First-principles data

crystal	case	method	remark	ferroelectric modulation of the two-interface mean electron barrier (P↑ minus P↓) [eV]	energy of the up-polarized state relative to the down-polarized state [J m⁻²]
ferroelectric o-phase (Pca21) Hf0.5Zr0.5O2 (001) layer between two grounded Ti-terminated TiN (111) contacts	8 cation planes thick, ordered alloy, rock-salt TiN strained to fit the film, single domain, polarization counted from cubic fluorite, with Al in place of all the outermost cations and 1/2 O removed for each outermost cation at its top interface	RPBE on r2SCAN+rVV10 geometries	not checked against measurements; an interface reacted	-0.21	-0.48
MFM capacitor at V = 0 (film: Pca21 HfO2 (001), both electrodes: Mo (110))	8 cation planes thick, bcc Mo strained to fit the film, abrupt single-domain model, polarization counted from cubic fluorite, with 1/2 N added for each outermost cation at its top interface	RPBE on r2SCAN+rVV10 geometries	not checked against measurements	-0.26	-0.01